Calculated properties

Sn3GeSe8 (#5) was studied in HSE06 (remark: doubtful: it includes the strain energy of another functional's geometry), where its ΔH_mix relative to GeSe2 (I-42d) and SnSe2 (I-42d) equals -0.645 meV atom⁻¹.